Within r2SCAN ΔSCF, Se on Si's site next to Se on Si's site in diamond cubic Si (Fd-3m) (charge 0, atom: Se with 3 Si at 2.41 to 2.42 Å, part of the defect) (remark: such values missed their lab check, which had only other elements; one k-point can split like atoms by about 0.3 eV) is found to have a Se 3d initial-state CLS vs. Se_Si (q = 0) of -0.65 eV.

Se on Si's site in zinc-blende SiGe (F-43m) (an ordered alloy, charge +2, atom: Se with 4 Ge at 2.58 to 2.59 Å, part of the defect) was studied in r2SCAN ΔSCF (remark: such values missed their lab check, which had only other elements; one k-point can split like atoms by about 0.3 eV), where its Se 3d initial-state CLS vs. Se_Si (q = 0) equals 1.22 eV.